{"formula": "chlorinated m-HfO2(-111) with 9.2 Cl/nm²", "case": "ligand transfer Cl* + Hdmae → dmae* + HCl (dmae = 2-dimethylaminoethoxide), which hands dmae to a top Hf atom (originally bonded to 4 O and 3 Cl), 1.31 nm² cell", "xc": "r²SCAN+rVV10", "remark": "includes the strain of a crowded layer", "O-Hf separation at the saddle point (bond formed in the reaction) [angstrom]": 2.02, "H-Cl separation at the saddle point (bond formed in the reaction) [angstrom]": 1.42, "interatomic H-O distance in the activated complex (bond cleaved by the reaction) [angstrom]": 1.37, "interatomic Cl-Hf distance in the activated complex (bond cleaved by the reaction) [angstrom]": 4.19, "lower bound on the barrier's imaginary frequency along the reaction coordinate at the transition state [1/cm]": 93}